Calculated properties

Pb₄Na₁₅ (I4̄3d) by DFT-r2SCAN => plasma frequency 1.01 eV, rms band velocity at the Fermi level 1.60 ×10⁵ m/s, ρ_0λ product 86.1 ×10⁻¹⁶ Ω m², charge-current spin polarization P_j -74 %